Simulation summary

LaAu2ZnGa2 (P-3m1) | PBEsol | atomic volume 19.4 Å3/atom